DFT results

Crystal  Case  Theory  Local moment μ_Cl (within atomic spheres, t = 193.04 fs) [Bohr magnetons]
Si(100)-(2×1), with one Cl on each dimer atom  recoil ejection of Cl from the surface, kick 50° from the outward normal at a random open azimuth to the Cl atom, which has 1 Cl-Si bond to the surface and is outermost, 1.18 nm² cell at 0 K, one trajectory after a recoil of 5.899 eV  r²SCAN molecular dynamics  0.48